First-principles data

## SnSi$_3$ (P2$_1$/m)
GFN1-xTB (tight binding) results
lowest Γ-point phonon frequency excluding acoustic modes (imaginary reported as negative): -48.61 cm^-1

## thorium monosilicide (ThSi) (P6$_3$/mmc), input structure: wurtzite (B4)
r²SCAN results
DOS within ~0.2 eV of E$_F$: 0.206 states/eV per atom
average v$_F$: 3.296 10⁵ m/s
relative energy E$_{rel}$ (reference: Pnma structure): 435.0 meV atom⁻¹

## Ga2Al3P2As3 (Imm2), -1% biaxial strain in the (100) plane
PBE results
unit cell dimension a: 4.015 Å
cell length b: 19.75 Å
cell length c: 5.586 Å
mass per unit volume: 3.802 g/cm³
mean nearest-neighbour distance: 2.406 Å
shortest As–neighbor distance in the first coordination shell: 2.456 Å

## L12 MnZn3 (Pm-3m), on the lattice of VZn3
PBE results
remark: doubtful
bulk modulus: 88 GPa